First-principles data

Q: What does DFT (r2SCAN) give for BaInN₅Nb₂ (Cmcm)?
A: The mean atomic volume is 13.5 A^3/atom.

Q: What does Boltzmann equation in PET-OMat, on a structure that the potential relaxed and DFT didn't, with Gd's mass set to 45 give for B₂CGd (Pbam) (temperature: 300, mass of: Gd, mass: 45.0) (remark: without scattering by electrons or spins; metallic, and in good metals electrons carry most of the heat; the lattice part leaves out scattering by electrons, so may be too high)?
A: The MLIP-BTE ⟨κ_l⟩ at 300 K with one element assigned a different mass is 38.89 W/m-K, the largest eigenvalue of the κ_l tensor at 300 K (Peierls–Boltzmann equation, machine-learned force field, mass of one species rescaled) is 44.20 W/m-K, the lowest directional κ_L at 300 K from the phonon Boltzmann transport equation using a machine-learning interatomic potential, with one element's mass modified is 32.23 W/m-K, the MLIP-BTE phonon thermal conductivity anisotropy factor (highest/lowest direction) at 300 K with one element's atomic mass modified is 1.37, the average κ_L at 300 K without isotope scattering (MLIP, BTE, one element's mass altered) is 42.17 W/m-K and the κ_lat(300 K) along the a axis from the BTE with MLIP force constants and mass substitution on one element is 44.20 W/m-K.